{"compound": "reaction (CH3)2NNH2* → N(CH3)2* + NH2* on Ru(0001) precovered with 1.3 PhEt per nm²", "system": "1.59 nm² cell, PhEt: ethylbenzene", "method": "optB88-vdW//rev-vdW-DF2", "remark": "the same calculation in rev-vdW-DF2 missed its lab check on clean surfaces' barriers; the clean surface's cell may differ in width", "TS energy shift, covered minus clean surface, gas-referenced [eV]": 0.36}
{"compound": "HfZrO4", "space_group": "Pc, monoclinic", "system": "W atom occupying a Hf lattice site paired with an Al atom occupying a Hf lattice site, polar orthorhombic phase, Hf and Zr in alternate (001) planes, charge 0, spin 1/2, about C1 symmetry, nucleus: W with 7 O at 1.89 to 2.29 Å, part of the defect and with the most spin", "method": "DFT-HSE06", "remark": "transition-metal guests' couplings missed their lab check; the orbital term is left out, and may be large; the isotropic part lacks core polarization; in a test radical the isotropic part was over 25% off the all-electron value", "anisotropic ¹⁸³W hyperfine coupling constant b (A∥ = a + 2b) [MHz]": -35.7}
{"compound": "zinc-blende GaAs", "space_group": "F-43m", "system": "Sn on Ga's site next to a vacancy of As, charge +1, spin 1/2, about Cs symmetry, nucleus: Ga with 3 As at 2.48 to 2.50 Å, with the most spin", "method": "PBEsol on HSE06 geometries", "remark": "this charge is never the stable one", "spin-up minus spin-down electron count in the atom's Voronoi cell [electrons]": 0.316}
{"compound": "amorphous In-Zn mixed oxide with a molar In-to-Zn ratio of 1:3", "system": "Zn atom (bonded to 4 O; 3.27 Å from the defect) at an O vacancy (charge +2; the missing O was bonded to 4 Zn; nearest metals Zn at 1.8 Å, Zn at 1.9 Å, Zn at 2.0 Å, Zn at 2.1 Å and Zn at 3.0 Å)", "method": "HSE06 on r2SCAN geometries", "remark": "such values missed their lab check; a learned potential made the glass; the sign means little, as η is near 1", "nuclear quadrupole coupling constant C_Q of ⁶⁷Zn [MHz]": -9.0}
{"compound": "SrTiO3/SrHfO3 superlattice (perovskite structure, (110) orientation)", "system": "period of 2 + 2 cation planes, relaxed to zero stress, Pc symmetry", "method": "r2SCAN+rVV10", "remark": "not checked against measurements", "normalized projection of the VBM onto O atoms": 0.96, "titanium character of the conduction-band-edge states": 0.83, "hafnium character of the conduction-band-edge states": 0.09, "oxygen character of the conduction-band-edge states": 0.05}
{"compound": "reaction Co(CH2CHCH2)(CO)3(g) + 1/4 chd(g) → Co(s) + 3/4 C6H6(g) + 3 CO(g) + 5/4 H2(g)", "system": "chd: 1,3-cyclohexadiene", "method": "ωB97M-V with measured sublimation enthalpies", "remark": "this method missed its lab check", "reaction enthalpy at 298 K [eV]": -0.23}
{"compound": "a-InGaZnO (In:Ga:Zn = 3:1:1)", "system": "12 O atoms (those within 4 Å of the defect) at interstitial H (charge -1; as H on metal; nearest metals Zn at 1.6 Å, Ga at 1.8 Å, In at 3.1 Å, In at 3.3 Å and In at 3.3 Å)", "method": "DFT-r2SCAN", "remark": "not checked against measurements; a learned potential made the glass; usually not the lowest form at this charge; without the cell's charged background, about 0.2 eV higher per unit of positive charge", "site-averaged initial-state O 1s CLBE shift relative to the same sites without the defect [eV]": -0.05}
{"compound": "bilayer of WSiGeN4 (N-Ge-N-W-N-Si-N from the bottom) on MoSi2N4 sliding from AbBcBbA BaAcAaB to AbBcBbA CbBaBbC stacking", "system": "site order bottom to top, uppercase = anion, coherently strained layers", "method": "DFT (LDA)", "remark": "not checked against measurements", "peak interlayer shear stress (out of AbBcBbA BaAcAaB stacking) [MPa]": 1129}
{"compound": "pristine Al(111)", "system": "band of the antisymmetric deformation of CH3 bonded to Si (mixed with the umbrella of CH3 bonded to N; 7 modes per cell) at the reacting site before the step SiMe3* → SiMe2* + Me* (earlier: SiMe3(NMe2) dissociates at its bond to NMe2), cell area 1.1 nm²", "method": "DFT-PBEsol", "remark": "such values missed their lab check in r2SCAN+rVV10", "ω_harm (intensity-weighted mean) [1/cm]": 1372}
{"compound": "the reaction SiCH3* → CH3* + Si* on Ni-terminated δ-Ni2Si(100) (axes b < a < c) precovered with 2.9 PF3 per nm²", "system": "1.05 nm² cell", "method": "rev-vdW-DF2", "r(C···Si) of the scissile bond in the transition structure [Å]": 2.31, "modulus of the imaginary harmonic frequency of the transition structure on a rigid slab [1/cm]": 191, "net charge on the adsorbate at the saddle point (Bader partitioning) [e]": 0.30, "ΔZPE‡ (forward) [eV]": -0.06}
{"compound": "inward transport of atomic carbon at the Al3Ta (110) facet terminated by aluminum", "system": "1.4 C atoms per nm², from the lowest-energy adsorption site to the lowest-energy subsurface site at depth ≤ 2.15 Å", "method": "rev-vdW-DF2 + harmonic transition-state theory", "remark": "not checked against measurements", "decimal logarithm of the rate constant k in reciprocal seconds at 200 °C": 2.0, "decimal logarithm of the rate constant k in reciprocal seconds at 300 °C": 4.0, "decimal logarithm of the rate constant k in reciprocal seconds at 400 °C": 5.3}
{"compound": "the aqueous cleavage of the Si-Si bond of Si(SiH3)2F-SiH3 (a cluster model of silicon) by acid hydrolysis with H3O⁺", "system": "3 further explicit waters, etchant at 1 mol/L, associative path", "method": "ωB97M-V/SMD//B3LYP-D4", "remark": "this method missed its lab check; probably too high, as the hydronium must stay beside the bond", "electronic complexation energy (reactant complex minus separated reactants) [kJ mol⁻¹]": -22.6, "ΔEel of the second saddle point vs. separated reactants, Si-Si breaks and 2 H transfers [kJ mol⁻¹]": 93.7, "electronic energy of the product complex relative to the isolated reactants [kJ mol⁻¹]": -102.6}
{"compound": "tetragonal Ru2Al3", "space_group": "I4/mmm, tetragonal", "system": "Sn atom occupying a Ru lattice site, chemical-potential range limited by precipitation of the pure elements or by vacancies forming spontaneously, without other compounds as competing phases", "method": "DFT-r2SCAN", "remark": "not checked against measurements", "Sn impurity formation energy in the Ru-rich limit, referenced to bulk Sn [eV]": 2.77, "Sn impurity formation energy in the Al-rich limit, referenced to bulk Sn [eV]": 0.86}
{"compound": "baddeleyite-type HfO2", "system": "O interstitial paired with a Ti atom occupying a Hf lattice site, charge +1, spin 1/2, about C1 symmetry, nucleus: O with 2 Hf at 2.05 to 2.07 Å and 1 Ti at 2.08 Å, 3.19 Å from the atom with the most spin", "method": "DD-PBE0 on HSE06 geometries", "remark": "the sign means little, as η is near 1", "e²qQ/h for ¹⁷O [MHz]": 1.88}
{"compound": "tetragonal MoSi2", "space_group": "I4/mmm, tetragonal", "system": "migration of the Cl interstitial, via a kick-out step in which Cl replaces a lattice Si atom", "method": "r2SCAN+rVV10 on rescaled r2SCAN geometries", "remark": "not checked against measurements", "classical (001) in-plane migration barrier (no ZPE) [eV]": 1.28, "Em in the (001) plane (incl. r2SCAN ZPE) [eV]": 1.25}
{"compound": "ferroelectric o-phase (Pca21) HfO2 (001) layer between two grounded Ir (110) contacts", "system": "sharp-interface monodomain model, 8 cation planes, fcc Ir strained to the film's in-plane cell, cubic fluorite reference for P", "method": "r2SCAN+rVV10", "remark": "not checked against measurements", "lower principal epitaxial strain of the electrode on the film (tensile positive) [%]": -4.0, "principal strain ε_max of the electrode constrained to the film lattice (negative if compressive) [%]": -2.3}